Task: estimate the optB88-vdW//r2SCAN+rVV10 result for the reaction [C11H19O2]* + MoCl5 → Cl* + [C11H19O2]MoCl4 at a full inhibitor layer of 2,2,6,6-tetramethyl-3,5-heptanedione (enol) (bound by Hthd + NH2* → C11H19O2* + NH3; 1.7 per nm²), less one molecule per cell, on a-Si3N4 with an areal density of 4.3 per nm² for NH2 and 4.3 per nm² for NH (1.16 nm² supercell) (remark: not checked against measurements; a higher saddle may lie on the way; from a constrained structure, not a true saddle; its edge-sharing tetrahedra may be unusually reactive; one patch of a glass that a learned potential made; the adsorbed precursor is ionized, so this holds only at about one per cell; the reference layer relaxed to a lower form; the slab has a lower form).
Answer: Ea from the adsorbed state 3.58 eV

Q: What does PBE0-D3(BJ)//ωB97X-D3(BJ) give for the gas-phase dissociation Ti(NCO)(OMe)3 → Ti(OMe)3 + NCO (remark: not checked against measurements)?
A: The energy required to break the bond at T = 0 K is 4.33 eV.

Task: estimate the GGA-PBEsol result for anatase TiO2 with 2 Sc for Ti and 1 Mo for Ti in 16 formula units (lowest arrangement found, stress-free, space group P-4m2, the ideal anatase cell's axes a ≤ b) (remark: not checked against measurements).
Answer: unit-cell edge length a 3.792 Å, unit-cell edge length b 3.792 Å, cell length c 9.693 Å and Vf.u. 34.84 Å^3

Q: What does r2SCAN+rVV10 give for hexafluoroacetylacetone (enol) adsorbed on Si(111), with one H on each top Si atom (coverage 0.87 per nm², intact) (remark: at best metastable, as a reacted form is lower in r2SCAN+rVV10)?
A: The slab deformation energy is 0.01 eV, the adsorbate distortion energy is 0.00 eV, the interaction energy between the deformed adsorbate and the deformed surface is -0.38 eV and the Ec^nl contribution to E_ads is -0.31 eV.

Q: What does B3LYP-D4/C-PCM give for the first transition structure for scission of the B-O bond of B(OH)2-OB(OH)2, a molecular model of B2O3, by the F⁻ ion in water (3 further explicit waters, etchant at 1 mol/L, associative path; at this point: B-F forms)?
A: The length of the B–O bond to the leaving group is 1.413 Å, the magnitude of the imaginary frequency ν‡ is 243 cm⁻¹, the boron–fluorine separation along the forming bond is 1.937 Å and the angle θ between the incipient bond and the bond to the leaving group (LG) is 99 degrees.

Q: What does GGA-PBEsol give for Hg2Cs in Imma (r2SCAN-relaxed structure, a < b < c)?
A: The specific Sharvin conductance, (111) plane is 0.282 ×10¹⁵ S/m².

Task: estimate the r2SCAN+rVV10 result for a C atom (in C9H15Pt; bonded to 3 H and Pt; one of 3 alike) of the adsorbed product of the step Pt(MeCp)Me3 → C9H15Pt* + H* (Pt(MeCp)Me3 dissociates at a C-H bond of the ring's methyl) on clean Ru(0001) (surface coverage 0.99 nm⁻²) (remark: the product may have lower forms).
Answer: interatomic distance between bonded C and H atoms 1.09 Å, interatomic distance between bonded C and Pt atoms 2.04 Å and vertical position with respect to the top non-H surface atom prior to adsorption 5.5 Å

Q: What does HSE06 on r2SCAN geometries give for an O atom (bonded to 2 In and 2 Zn; 2.66 Å from the defect) at an O vacancy holding one H (charge -1; as H on metal; the missing O was bonded to 2 In and 2 Zn; nearest metals Zn at 1.8 Å, In at 2.0 Å, Zn at 2.3 Å, In at 2.7 Å and In at 3.7 Å) in amorphous In-Ga-Zn oxide (In:Ga:Zn = 5:1:6) (remark: such values missed their lab check; a learned potential made the glass; it may ionize in a larger cell; metals trap two of the electrons, and in HSE06 such forms are almost never as stable as charge +1)?
A: The C_Q(¹⁷O) is -2.52 MHz.

Q: What does PBEsol on rescaled r2SCAN geometries give for the bound F–vacancy pair, with the vacancy on the Ti site, in Ti2N in P42/mnm (F neighboring 5 Ti and 2 N, vacancy creation included, reference states: F2(g) for added F, elemental titanium for removed Ti) (remark: not checked against measurements)?
A: The dissolution energy neglecting zero-point vibrations is 0.20 eV and the energy of solution corrected for zero-point vibrations using r2SCAN frequencies is 0.22 eV.

Q: What does GGA-PBEsol give for perovskite BaZrO3 ((110) film at 0% biaxial strain, space group P-1, pseudocubic axes a ≤ b) (remark: the same calculation in r2SCAN+rVV10 missed its lab check; its symmetry isn't settled; r2SCAN+rVV10 missed a lab check of how strain shifts anatase's soft mode)?
A: The frequency of the soft mode polarized along a is 104 cm⁻¹, the frequency of the soft mode polarized along b is 112 cm⁻¹, the c-axis soft-mode frequency is 102 cm⁻¹, the soft-mode fraction of the ionic dielectric tensor component ε_ion,aa is 0.53, the soft-mode fraction of the ionic dielectric constant along b is 0.51 and the soft-mode share of the c-axis lattice permittivity is 0.54.

Task: estimate the r2SCAN-D4//ωB97X-D3(BJ) result for the gas-phase dissociative electron attachment e⁻ + Ta(O)H(OiPr)2 → TaO(OiPr)2⁻ + H (remark: not checked against measurements).
Answer: thermodynamic threshold energy at 0 K 2.58 eV

Q: What does r2SCAN meta-GGA give for a Zn atom (neighbours O at 1.96, 1.99, 1.99 and 2.00 Å; nearest metal Zn at 2.72 Å; 4.19 Å from the defect) at an O vacancy holding one H (charge 0; as H on metal; the missing O was bonded to 1 Ga and 3 Zn; nearest metals Zn at 1.7 Å, Zn at 1.9 Å, Zn at 2.3 Å, Ga at 2.7 Å and Zn at 3.3 Å) in amorphous Ga-Zn oxide (Ga:Zn = 1:2) (remark: not checked against measurements; a learned potential made the glass; the isotropic part lacks core polarization; this form is never the stable one in HSE06)?
A: The ⁶⁷Zn isotropic hf coupling is 21.8 MHz, the ⁶⁷Zn HFC tensor principal value of least magnitude is 20.7 MHz, the intermediate-magnitude principal value of the ⁶⁷Zn hyperfine tensor is 21.0 MHz and the ⁶⁷Zn HFC tensor principal value of greatest magnitude is 23.9 MHz.

Q: What does scalar-relativistic CCSD(T) give for an isolated pair of neutral Ar and Fe atoms (lowest electronic state found, relative to the separate atoms) (remark: not checked against measurements; less sure, as one determinant describes the pair poorly)?
A: The energy relative to the separated atoms at R = 1.5 Å is 10.15 eV and the energy relative to the separated atoms at R = 2.2 Å is 1.152 eV.

Q: What does transition-state theory on RPBE//r2SCAN+rVV10 give for the etch step (*NH)2(*O)SiF + HF(g) → (*NH)2SiF2 + *OH (HF breaking the Si-O back bond; NH in place of two of the site's O neighbours) on α-cristobalite SiO2(101) with 4.9 single silanols per nm² (1.63 nm² cell) (remark: r2SCAN+rVV10 missed its lab check on barriers)?
A: The log10 of the forward rate per vacant site (s⁻¹) from the gas at a reactant partial pressure of 1 Torr and 25 °C is -24.6, the log10 of the forward rate per vacant site (s⁻¹) from the gas at a reactant partial pressure of 1 Torr and 250 °C is -13.1, the log10 of the forward rate per vacant site (s⁻¹) from the gas at a reactant partial pressure of 1 Torr and 600 °C is -7.0, the log10 of the elementary-step rate constant in s⁻¹ from the adsorbed state at T = 25 °C is -20.2, the log10 of the elementary-step rate constant in s⁻¹ from the adsorbed state at T = 250 °C is -6.4 and the log10 of the elementary-step rate constant in s⁻¹ from the adsorbed state at T = 600 °C is 0.9.

Q: What does DFT-LDA give for Sr/Ti co-substituted wurtzite GaN with cation-site fractions of 12.5% Sr and 12.5% Ti (zero external stress, random alloy modelled by one Ga36Sr6Ti6N48 SQS, no domain walls) (remark: the same calculation in r2SCAN+rVV10 missed its lab check)?
A: The piezoelectric tensor component d33 is 5.1 pm/V, the piezoelectric tensor component d31 is -2.2 pm/V, the piezoelectric tensor component d15 is -4.6 pm/V and the effective piezoelectric coefficient d33,f of a clamped film along c is 3.39 pm/V.

Q: What does ωB97X-D3(BJ) give for the reactant complex of the gas-phase protolysis Rh(Me-amd)(CO)2 + HI → RhI(CO)2 + HMe-amd (singlet; HMe-amd: N,N'-dimethylacetamidine, Me-amd: N,N'-dimethylacetamidinate)?
A: The ΔS(298 K, 1 bar) relative to separated reactants is -151.2 J/(mol K), the Rh–H distance for the extra bond between the two reactants is 1.92 Å, the bond order (Mayer) of the additional Rh···H bonding interaction between the reactants is 0.17 and the net charge of the first reactant fragment from Hirshfeld population analysis is 0.14 e.

Q: What does r2SCAN+rVV10//rev-vdW-DF2 give for the reaction AlH(EtCp)* → AlH* + (EtCp)* on Al-terminated RuAl(100) (remark: the same calculation in rev-vdW-DF2 missed its lab check; DFT didn't follow the whole path)?
A: The ETS − EIS, with the adsorbed reactant as initial state is 0.63 eV.

Task: estimate the HSE06 hybrid DFT result for interstitial H near the interface of Si4O5N2 on Si(001) (0.5 Å into the amorphous Si4O5N2 from interface 1, bonded to 1 Si at charge +1, bonded to 1 Si at charge -1) (remark: one site in one model; one charge is only metastable; includes a wider rearrangement of the stack; a lower state of another sort isn't counted; the H stays a proton, with its electrons on the stack's own atoms; not converged with the cell's size; this method missed its lab check).
Answer: trap energy ET − EV for the +1/0 transition, referenced to the Si valence band 1.17 eV, CTL (+1/0) depth below the Si CBM -0.04 eV, thermodynamic transition level ε(+1/0) relative to the valence band maximum of amorphous Si4O5N2 3.64 eV, energy from the +1/0 transition level up to the amorphous Si4O5N2 CBM 2.36 eV, trap energy ET − EV for the 0/-1 transition, referenced to the Si valence band -0.12 eV and CTL (0/-1) depth below the Si CBM 1.25 eV

Q: What does LAK + Landauer transport give for B at the Σ3 (112)[1-10] symmetric tilt grain boundary in fcc Rh (interstitial, 5.65 solute atoms per nm²) (remark: the same calculation in r2SCAN missed its lab check on pure metals' clean boundaries; the functionals differ widely on the added resistance; may not be converged)?
A: The added area-specific resistance vs. the undoped boundary is 0.026 fΩ m², the RA is 0.374 fΩ m², the average probability of electron reflection is 46.6 % and the areal Landauer conductance is 1.247 ×10¹⁵ S/m².

Task: estimate the LAK on r2SCAN geometries result for a Ga atom (bonded to 5 O; 3.76 Å from the defect) at interstitial H (charge +1; as a hydroxyl; nearest metals Ga at 2.4 Å, In at 2.6 Å, In at 2.6 Å, In at 2.9 Å and In at 3.2 Å) in a-InGaO (In:Ga = 1:1) (remark: such values missed their lab check; a learned potential made the glass).
Answer: quadrupole interaction constant C_Q of the ⁷¹Ga nucleus 13.2 MHz

Task: estimate the transition-state theory on r2SCAN+rVV10 result for the reaction O-H* + HfCl4 → O-HfCl3* + HCl on a-TiO2 with a surface OH coverage of 4.1 per nm² (1.46 nm² supercell, gas pressure 10 Pa) (remark: this method missed its lab check on sticking probabilities; one patch of a glass that a learned potential made; with estimated vibrations).
Answer: activation energy for reaction out of the adsorbed state from the Arrhenius equation at 250 °C 0.52 eV, log10 of the prefactor of the reaction from the adsorbed state in s⁻¹ at 250 °C 13.0, log10 of the rate constant from the adsorbed state in s⁻¹ at 250 °C 8.0, log10 of the reverse rate constant in s⁻¹ at 250 °C 11.2 and base-10 logarithm of the reactive sticking coefficient, 250 °C 0.0

Task: estimate the rev-vdW-DF2//r2SCAN+rVV10 result for the reaction Sc* + 3 F* + SiCl4(g) → Sc vacancy + ScF2Cl(g) + SiFCl3(g) at a top Sc atom (originally bonded to 5 F) on ScF3(100) at its fivefold site (1.62 nm² cell) (remark: r2SCAN+rVV10 missed its lab check on which materials etch; the vacancy's form may be peculiar to r2SCAN+rVV10).
Answer: net reaction energy per atom removed 4.72 eV

Task: estimate the r2SCAN meta-GGA result for an extra Sb atom in porous organosilicate glass (SiCOH) with two methyl groups to three Si (net charge 0, mean of the cells) (remark: not checked against measurements; the glass is a bond-switching model; charge or spin leaves the guest in some cells; a saddle is unconfirmed).
Answer: Em (10 Å, from lowest-energy site) 2.28 eV

Task: estimate the HSE06 hybrid DFT result for interstitial O in amorphous InGaZnO4 (cooled at 3 K/ps) (at a site where it rests at charge 0 as a peroxide ion, with O bonded to Ga at 1.89 Å, In at 2.19 Å, and O bonded to Zn at 1.96 Å, In at 2.25 Å, Ga at 2.33 Å) (remark: a learned potential made the glass; not checked against measurements, and a related check on crystals missed; a single hole may be bound too weakly; one site in one model).
Answer: correlation energy U -0.75 eV

Q: What does ωB97X-D3(BJ) give for gaseous Ti(NH2)2(NMe2) (name: diamido(dimethylamido)titanium)?
A: The Ti partial atomic charge (Hirshfeld) is 0.49 e, the Hirshfeld charge per amido ligand is -0.19 e, the net Hirshfeld charge on the dimethylamide ligand is -0.11 e, the Hirshfeld spin population on the Ti atom is 0.99, the integrated Hirshfeld spin density on each amido ligand is 0.00 and the sum of Hirshfeld atomic spin populations over the dimethylamido ligand is 0.00.

Task: estimate the r2SCAN meta-GGA result for Si-terminated MnP-type NiSi(001) under a thin melt-quenched Al2O3 layer (layer of 49 atoms per nm², mean of 2 samples, cut with its top layer 0.59 Å above the next (Ni) layer, 103 Å² surface cell) (remark: a learned potential made the layer; the bare face reconstructs in this cell).
Answer: mean interatomic distance of bonded Ni–Al pairs linking added atoms and substrate 2.54 Å, mean interatomic distance of bonded Si–Al pairs linking added atoms and substrate 2.69 Å and mean interatomic distance of bonded Si–O pairs linking added atoms and substrate 1.69 Å

Q: What does transition-state theory on rev-vdW-DF2//r2SCAN+rVV10 give for the reaction Si-[C3H9Si]* + Hf(NMe2)4 → Si-Hf(NMe2)3* + [C3H9Si]NMe2* (Hf(NMe2)4 = tetrakis(dimethylamido)hafnium) at a full inhibitor layer of (dimethylamino)trimethylsilane (bound by SiMe3(NMe2) → SiC3H9* + C2H6N*; 1.3 per nm²) on bare C54-TiSi2(001) slab (1.57 nm² supercell, gas pressure 10 Pa) (remark: not checked against measurements; other bonds change too; the slab has a lower form; with estimated vibrations)?
A: The log10 of the rate constant from the adsorbed state in s⁻¹ at 250 °C is -11.2.

Q: What does r2SCAN meta-GGA give for a Zn atom (bonded to 4 O; 3.84 Å from the defect) at an O vacancy holding one H (charge +1; as H on metal; the missing O was bonded to 1 In, 1 Ga and 1 Zn; nearest metals In at 1.8 Å, Zn at 2.5 Å, Ga at 2.6 Å, In at 3.2 Å and Zn at 3.4 Å) in a-In–Ga–Zn–O with cation ratio In:Ga:Zn = 1:1:4 (remark: not checked against measurements; a learned potential made the glass; without the cell's charged background, about 0.2 eV higher per unit of positive charge; with the core hole its sign may differ)?
A: The Zn 1s XPS binding energy shift (initial-state approximation) referenced to the mean of all Zn sites in the defect-free film is -0.13 eV and the initial-state chemical shift of the Zn 1s XPS binding energy from the same atom's defect-free value is -0.24 eV.

Task: estimate the HSE06 hybrid DFT result for Cu in an interstitial position in normal spinel Al2MgO4 (remark: this charge state isn't settled).
Answer: distance between Cu and its nearest neighbor O in the +3 charge state 1.88 Å, distance between Cu and its nearest neighbor O in the +2 charge state 1.87 Å, distance between Cu and its nearest neighbor O in the +1 charge state 1.84 Å and distance between Cu and its nearest neighbor O in the -1 charge state 1.93 Å

Q: What does ωB97M-V//ωB97X-D3(BJ) give for the gas-phase dissociative ionization e⁻ + SiHMe → SiMe⁺ + H + 2 e⁻ (remark: not checked against measurements)?
A: The thermodynamic threshold energy at 0 K is 10.05 eV.

Q: What does RPBE on rescaled r2SCAN geometries give for an isolated [110] wire in vacuum, 0.82 nm in diameter, of MoSi2 in I4/mmm (18-atom Mo6Si12 repeat unit) (remark: this method missed its lab check on elements' work functions)?
A: The WF is 4.56 eV.

Q: What does HSE06-D3(BJ)//r2SCAN+rVV10 give for the reaction Hf* + 4 F* + 2 HNMe2(g) → Hf vacancy + HfF2(NMe2)2(g) + 2 HF(g) at a top Hf atom (originally bonded to already come out onto the surface, 6.3 Å from its site, and has 6 F) on fluorinated monoclinic HfO2(-111), with 18.3 F per nm² (in a rebuilt form of the surface, 1.31 nm² cell) (remark: r2SCAN+rVV10 missed its lab check on which materials etch; the surface has many rebuilt forms, and lower ones may exist; the surface is metastable, as it has a lower form)?
A: The net reaction energy per atom removed is 4.78 eV.